ScCoRuSi in No. 216 / r²SCAN / states at the Fermi level per eV per atom of its element (Sc 3d): 0.022 / states at the Fermi level per eV per atom of its element (Co 3d): 0.12 / states at the Fermi level per eV per atom of its element (Ru 4d): 0.078 / states at the Fermi level per eV per atom of its element (Si 3p): 0.010
Ti2ZnN in No. 166 / r²SCAN / states at the Fermi level per eV per atom of its element (Ti 3d): 1.02 / states at the Fermi level per eV per atom of its element (Zn 3d): 0.016 / states at the Fermi level per eV per atom of its element (N 2p): 0.065
SrAs2P in No. 12 / r²SCAN / states at the Fermi level per eV per atom of its element (Sr 4d): 0.007 / states at the Fermi level per eV per atom of its element (As 4s): 0.001 / states at the Fermi level per eV per atom of its element (As 4p): 0.017 / states at the Fermi level per eV per atom of its element (P 3p): 0.006
La2CuIn8 in No. 123 / r²SCAN / states at the Fermi level per eV per atom of its element (La 5d): 0.51 / states at the Fermi level per eV per atom of its element (La 4f): 0.13 / states at the Fermi level per eV per atom of its element (Cu 3d): 0.11 / states at the Fermi level per eV per atom of its element (In 5s): 0.083 / states at the Fermi level per eV per atom of its element (In 5p): 0.28
Sr3PtSn2 in No. 62 / r²SCAN / states at the Fermi level per eV per atom of its element (Sr 4d): 0.43 / states at the Fermi level per eV per atom of its element (Pt 5d): 0.50 / states at the Fermi level per eV per atom of its element (Sn 5s): 0.013 / states at the Fermi level per eV per atom of its element (Sn 5p): 1.14
ScCuB4 in No. 55 / r²SCAN / states at the Fermi level per eV per atom of its element (Sc 3d): 0.41 / states at the Fermi level per eV per atom of its element (Cu 3d): 0.34 / states at the Fermi level per eV per atom of its element (B 2p): 0.25
Ti2VB2 in No. 127 / r²SCAN / states at the Fermi level per eV per atom of its element (Ti 3d): 0.71 / states at the Fermi level per eV per atom of its element (V 3d): 0.84 / states at the Fermi level per eV per atom of its element (B 2p): 0.11
La3RhSi2 in Pnma / r²SCAN / states at the Fermi level per eV per atom of its element (La 5d): 0.24 / states at the Fermi level per eV per atom of its element (La 4f): 0.031 / states at the Fermi level per eV per atom of its element (Rh 4d): 0.13 / states at the Fermi level per eV per atom of its element (Si 3p): 0.13
LaNiCuGa2 in No. 129 / r²SCAN / states at the Fermi level per eV per atom of its element (La 5d): 0.97 / states at the Fermi level per eV per atom of its element (La 4f): 0.090 / states at the Fermi level per eV per atom of its element (Ni 3d): 0.59 / states at the Fermi level per eV per atom of its element (Cu 3d): 0.17 / states at the Fermi level per eV per atom of its element (Ga 4s): 0.047 / states at the Fermi level per eV per atom of its element (Ga 4p): 0.71
Zr2Ni3Sn2 in No. 160 / r²SCAN / states at the Fermi level per eV per atom of its element (Zr 4d): 0.52 / states at the Fermi level per eV per atom of its element (Ni 3d): 0.47 / states at the Fermi level per eV per atom of its element (Sn 5s): 0.008 / states at the Fermi level per eV per atom of its element (Sn 5p): 0.16
ordered Ba1.5Sr0.5Pd in No. 12 / r²SCAN+rVV10 / states at the Fermi level per eV per atom of its element (Ba 5d): 0.48 / states at the Fermi level per eV per atom of its element (Sr 4d): 0.32 / states at the Fermi level per eV per atom of its element (Pd 4d): 0.027
LuFeC2 in No. 38 / r²SCAN / states at the Fermi level per eV per atom of its element (Lu 5d): 0.24 / states at the Fermi level per eV per atom of its element (Lu 4f): 0.003 / states at the Fermi level per eV per atom of its element (Fe 3d): 1.11 / states at the Fermi level per eV per atom of its element (C 2p): 0.11
LaIr2GaSn in P4/nmm / r²SCAN / states at the Fermi level per eV per atom of its element (Sn 5p): 0.29
Ta3FeAl2C in No. 227 / r²SCAN / states at the Fermi level per eV per atom of its element (Ta 5d): 0.25 / states at the Fermi level per eV per atom of its element (Fe 3d): 0.58 / states at the Fermi level per eV per atom of its element (Al 3p): 0.068 / states at the Fermi level per eV per atom of its element (C 2p): 0.067
Ca2Pt4InGa3 in No. 115 / r²SCAN / states at the Fermi level per eV per atom of its element (Ca 3d): 0.38 / states at the Fermi level per eV per atom of its element (Pt 5d): 0.24 / states at the Fermi level per eV per atom of its element (In 5s): 0.062 / states at the Fermi level per eV per atom of its element (In 5p): 0.52 / states at the Fermi level per eV per atom of its element (Ga 4s): 0.064 / states at the Fermi level per eV per atom of its element (Ga 4p): 0.46
Sr2NiPtO6 in P21/c / r²SCAN+U / states at the Fermi level per eV per atom of its element (Sr 4d): 0.060 / states at the Fermi level per eV per atom of its element (Ni 3d): 0.19 / states at the Fermi level per eV per atom of its element (Pt 5d): 1.06 / states at the Fermi level per eV per atom of its element (O 2p): 0.32
Mg6Rh5Pt in No. 71 / r²SCAN / states at the Fermi level per eV per atom of its element (Rh 4d): 0.55 / states at the Fermi level per eV per atom of its element (Pt 5d): 0.21
Ca2Au6Si3 in No. 189 / r²SCAN / states at the Fermi level per eV per atom of its element (Ca 3d): 0.37 / states at the Fermi level per eV per atom of its element (Au 5d): 0.12 / states at the Fermi level per eV per atom of its element (Si 3p): 0.59
Pb2SbBr in No. 166 / r²SCAN+rVV10 / states at the Fermi level per eV per atom of its element (Pb 6s): 0.00 / states at the Fermi level per eV per atom of its element (Pb 6p): 0.002 / states at the Fermi level per eV per atom of its element (Sb 5s): 0.001 / states at the Fermi level per eV per atom of its element (Sb 5p): 0.001 / states at the Fermi level per eV per atom of its element (Br 4p): 0.00
Rh5ZnAl4 in P4/mmm / r²SCAN / states at the Fermi level per eV per atom of its element (Rh 4d): 0.21 / states at the Fermi level per eV per atom of its element (Zn 3d): 0.010 / states at the Fermi level per eV per atom of its element (Al 3p): 0.088
shandite Ni3Pb2S2 / r²SCAN / states at the Fermi level per eV per atom of its element (Ni 3d): 0.69 / states at the Fermi level per eV per atom of its element (Pb 6s): 0.090 / states at the Fermi level per eV per atom of its element (Pb 6p): 0.12 / states at the Fermi level per eV per atom of its element (S 3p): 0.25
Ti2VPt5 in No. 72 / r²SCAN / states at the Fermi level per eV per atom of its element (Ti 3d): 0.70 / states at the Fermi level per eV per atom of its element (V 3d): 1.65 / states at the Fermi level per eV per atom of its element (Pt 5d): 0.28
Y3Ru2Ga4 in No. 12 / r²SCAN / states at the Fermi level per eV per atom of its element (Y 4d): 0.48 / states at the Fermi level per eV per atom of its element (Ru 4d): 0.49 / states at the Fermi level per eV per atom of its element (Ga 4s): 0.024 / states at the Fermi level per eV per atom of its element (Ga 4p): 0.29
CaBi2TeO8 in No. 65 / r²SCAN / states at the Fermi level per eV per atom of its element (Ca 3d): 0.014 / states at the Fermi level per eV per atom of its element (Bi 6s): 0.20 / states at the Fermi level per eV per atom of its element (Bi 6p): 0.013 / states at the Fermi level per eV per atom of its element (Te 5s): 0.011 / states at the Fermi level per eV per atom of its element (Te 5p): 0.026 / states at the Fermi level per eV per atom of its element (O 2p): 0.13
LaMg2Ga4 in Immm / r²SCAN / states at the Fermi level per eV per atom of its element (La 5d): 0.73 / states at the Fermi level per eV per atom of its element (La 4f): 0.076 / states at the Fermi level per eV per atom of its element (Ga 4s): 0.026 / states at the Fermi level per eV per atom of its element (Ga 4p): 0.40
CaCu3Co4O12 in No. 204 / r²SCAN+U / states at the Fermi level per eV per atom of its element (Ca 3d): 0.053 / states at the Fermi level per eV per atom of its element (Cu 3d): 0.062 / states at the Fermi level per eV per atom of its element (Co 3d): 0.57 / states at the Fermi level per eV per atom of its element (O 2p): 0.43
La2ScGa2 in No. 12 / r²SCAN / states at the Fermi level per eV per atom of its element (La 5d): 0.71 / states at the Fermi level per eV per atom of its element (La 4f): 0.074 / states at the Fermi level per eV per atom of its element (Sc 3d): 0.57 / states at the Fermi level per eV per atom of its element (Ga 4s): 0.019 / states at the Fermi level per eV per atom of its element (Ga 4p): 0.46
Zr3Cu4Sn2 in No. 189 / r²SCAN / states at the Fermi level per eV per atom of its element (Zr 4d): 0.93 / states at the Fermi level per eV per atom of its element (Cu 3d): 0.12 / states at the Fermi level per eV per atom of its element (Sn 5s): 0.010 / states at the Fermi level per eV per atom of its element (Sn 5p): 0.15
Ca2Rh4InSb3 in No. 115 / r²SCAN / states at the Fermi level per eV per atom of its element (Ca 3d): 0.39 / states at the Fermi level per eV per atom of its element (Rh 4d): 0.58 / states at the Fermi level per eV per atom of its element (In 5s): 0.053 / states at the Fermi level per eV per atom of its element (In 5p): 0.47 / states at the Fermi level per eV per atom of its element (Sb 5s): 0.030 / states at the Fermi level per eV per atom of its element (Sb 5p): 0.43
AgBiAuSe3 in No. 11 / r²SCAN+rVV10 / states at the Fermi level per eV per atom of its element (Ag 4d): 0.41 / states at the Fermi level per eV per atom of its element (Bi 6s): 0.070 / states at the Fermi level per eV per atom of its element (Bi 6p): 0.10 / states at the Fermi level per eV per atom of its element (Au 5d): 0.13 / states at the Fermi level per eV per atom of its element (Se 4p): 0.69
CaLaNi4Si2 in No. 187 / r²SCAN / states at the Fermi level per eV per atom of its element (Ca 3d): 0.25 / states at the Fermi level per eV per atom of its element (La 5d): 0.73 / states at the Fermi level per eV per atom of its element (La 4f): 0.064 / states at the Fermi level per eV per atom of its element (Ni 3d): 0.47 / states at the Fermi level per eV per atom of its element (Si 3p): 0.38
TiPd4Zn5 in No. 123 / r²SCAN / states at the Fermi level per eV per atom of its element (Ti 3d): 1.19 / states at the Fermi level per eV per atom of its element (Pd 4d): 0.20 / states at the Fermi level per eV per atom of its element (Zn 3d): 0.009